r²SCAN gives a (103) slab of ErGe2Ni2 (space group I4/mmm) (non-spin-polarized) a vacuum work function of 4.29 eV. HSE06 predicts that Bi2Mg4O9 (space group P-3c1) has a calculated minimum direct energy gap of 3.03 eV, a calculated Eg^SOC of 3.05 eV, a mass density of 6.40 g/cc and an energy above the lowest-energy combination of other phases of 20 meV/atom.